Within r²SCAN+rVV10, a free-standing Hf0.5Zr0.5O2 slab (parent phase: polar orthorhombic Pca21, orientation: (111), cation layers: 8) (polar c axis, layer-by-layer Hf/Zr ordering, no adsorbates) (remark: not checked against measurements; includes the effect of the field from its faces' net charge) is found to have a half the slab's total excess 2D stress along the 7.14 Å lattice vector (tensile positive) of 2.14 N/m, a half the slab's total excess 2D stress perpendicular to the 7.14 Å lattice vector (tensile positive) of 2.51 N/m and a magnitude of the shear component of the excess stress per face along the 7.14 Å axis of 0.31 N/m.